First-principles data

## NaCuIn2Se4 in I-42m
MACE-MPA-0 (machine-learned potential) results
formation energy: -0.61 eV per atom

## tetragonal Ca2LaIn9 in I4/mmm, No. 139, ordered, space group I4/mmm, 67% unlike pairs
r2SCAN results
formation energy: -0.46 eV per atom

## SbAs7O12 in P1
rev-vdW-DF2 results
formation energy: -1.29 eV per atom

## trigonal Nb3TiSi2Sn2 in P-3m1, No. 164, ordered, space group P-3m1, 5% unlike pairs
PBEsol results
formation energy: -0.31 eV per atom

## orthorhombic CdBe4S2Se3 in Imm2, No. 44
r2SCAN+rVV10 results
formation energy: -0.96 eV per atom

## Mg2CdZn2Se5 in I-4m2
PBEsol results
formation energy: -0.85 eV per atom

## rhombohedral Fe6IrGa in R-3m, No. 166
PET-OMat-S (machine-learned potential) results
formation energy: -0.06 eV per atom

## Rb2TlBr3 in Immm
PBEsol results
formation energy: -1.54 eV per atom

## Fe2Rh5Si in Pbam
HSE06 results
formation energy: -0.65 eV per atom

## orthorhombic Ga6AlN3As4 in Imm2, No. 44
PBEsol results
formation energy: -0.19 eV per atom

## MnCoNbSi2 in I-4m2
SOGGA results
remark: not the ground state
formation energy: -0.51 eV per atom

## tetragonal HfPt2NiGe2 in P-4m2, No. 115
PBEsol results
formation energy: -0.48 eV per atom

## tetragonal HfRhCuZn in I-4m2, No. 119
OFR2 results
formation energy: -0.44 eV per atom

## rhombohedral Zn2STe in R3m, No. 160
SevenNet-l3i5 (machine-learned potential) results
formation energy: -0.57 eV per atom

## HfPt2S2Se4 in Cm
r2SCAN+rVV10 results
remark: doubtful: it includes the strain energy of another functional's geometry
formation energy: -0.84 eV per atom

## monoclinic Cu2CdSiS2Te2 in C2, No. 5
r2SCAN results
formation energy: -0.40 eV per atom

## Sr2ZnNSb in P21/m
r2SCAN results
remark: doubtful: it includes the strain energy of another functional's geometry
formation energy: -0.91 eV per atom

## tetragonal Fe2AgMg3 in P4/mmm, No. 123
MACE-MPA-0 (machine-learned potential) results
formation energy: 0.15 eV per atom

## rhombohedral Sc2AsSb in R-3m, No. 166
RPA@r2SCAN results
formation energy: -1.26 eV per atom

## tetragonal GdNi2P2 in I4/mmm, No. 139
SevenNet-l3i5 (machine-learned potential) results
formation energy: -1.05 eV per atom

## LiVTe2 in P-6m2
SevenNet-l3i5 (machine-learned potential) results
formation energy: -0.45 eV per atom

## Zn2In2GaGe in P-1, P-1 order with 33% unlike pairs
r2SCAN results
formation energy: 0.11 eV per atom

## rhombohedral Y3Cd2Al7 in R-3m, No. 166
PET-MAD-S 1.6 (machine-learned potential) results
formation energy: -0.39 eV per atom

## rhombohedral Sn2C11Si in R3m, No. 160
PBEsol results
formation energy: 0.55 eV per atom

## Y6ScGaN8 in P2/m
LDA results
remark: doubtful: it includes the strain energy of another functional's geometry
formation energy: -1.81 eV per atom

## tetragonal Sc2S2Te in I4/mmm, No. 139
r2SCAN-L results
formation energy: -1.49 eV per atom

## monoclinic NbTa2W5 in Pm, No. 6
MACE-MPA-0 (machine-learned potential) results
formation energy: -0.07 eV per atom

## monoclinic Ti2Ni7 in C2/m, No. 12
BLYP results
remark: doubtful: it includes the strain energy of another functional's geometry
formation energy: -0.32 eV per atom

## monoclinic InGa3N3Sb in Cm, No. 8
LDA results
remark: doubtful: it includes the strain energy of another functional's geometry
formation energy: -0.25 eV per atom

## rhombohedral WB2 in R-3m, No. 166
r2SCAN results
formation energy: -0.35 eV per atom

## rhombohedral RbCrSe2 in R-3m, No. 166
r2SCAN results
formation energy: -1.10 eV per atom

## tetragonal CoNi2Ga in P4/mmm, No. 123
PET-OMat-S (machine-learned potential) results
formation energy: -0.19 eV per atom